Simulation summary

formula  symmetry  functional  remark  result  lab value
orthorhombic AlLiK₂P₂  Ibam  HSE06+D3  -  theoretical lowest direct bandgap 3.17 eV; theoretical density 2.27 g/cc; signed distance to the hull of all other phases (positive above) -84 meV atom⁻¹  -
hexagonal CuLa₃GeSe₇  P6₃  HSE  -  theoretical lowest direct bandgap 2.29 eV; theoretical density 5.93 g/cc; signed distance to the hull of all other phases (positive above) -50 meV atom⁻¹  band gap 2.0 eV (hexagonal, approximate value)
monoclinic PbBa₂O₃  P2₁/c  HSE  -  theoretical lowest direct bandgap 3.52 eV; theoretical SOC-corrected band gap 3.38 eV  -
Ba3Hf2O7  I4/mmm  HSE  -  theoretical lowest direct bandgap 5.28 eV; theoretical density 7.72 g/cc; signed distance to the hull of all other phases (positive above) -1 meV atom⁻¹  -
Sr2SmNbO6  P21/c  HSE  4f levels left out  theoretical lowest direct bandgap 4.91 eV  -
K2HfI6  C2/m  HSE  -  theoretical lowest direct bandgap 3.13 eV; theoretical SOC-corrected band gap 2.79 eV  -
cubic InSrBaSbO₆  F-43m  HSE  -  theoretical lowest direct bandgap 3.01 eV; theoretical SOC-corrected band gap 3.01 eV  -
orthorhombic ZnRb₂Te₂  Ibam  HSE  -  theoretical lowest direct bandgap 2.89 eV; theoretical SOC-corrected band gap 2.66 eV  -